First-principles data

[r2SCAN] InGaPoSe2 [#9]: bulk elastic modulus = 20 GPa
[GW (G0W0@r²SCAN)] MgZnO2 [#160], +2.4% biaxial strain in the (10-10) plane: calculated VBM–CBM gap = 3.50 eV; vs lab value: Mg0.5Zn0.5O (alloy): band gap = 4.5 eV (film)
[SevenNet-l3i5 (machine-learned potential)] BiAlF6 [#148]: bulk elastic modulus = 13 GPa
[PET-OMAD-S (machine-learned potential)] In4PBi2Sb [#115]: VRH shear modulus G = 17.00 GPa, aggregate Young's modulus Y (VRH) = 44.86 GPa, single-crystal elastic constant C11 = 67.32 GPa, single-crystal elastic constant C12 = 22.35 GPa, single-crystal elastic constant C13 = 34.35 GPa, single-crystal elastic constant C33 = 55.61 GPa
[HSE06] CdSn2I6 [#12], -0.5% uniaxial strain along [100]: calculated VBM–CBM gap = 2.19 eV
[r²SCAN+rVV10] Mg2BrI3 [#6], -3% uniaxial strain along [010]: calculated direct band gap = 4.092 eV
[HSE06+D3(BJ)] Hf2PTe2 [#12]: DOS near E_F (about ±0.4 eV) = 0.264 states/eV per atom
[r2SCAN] Sc2Ni2Si [#71], -0.75% biaxial strain in the (001) plane: lowest zone-centre optic mode frequency (negative when imaginary) = 166.0 1/cm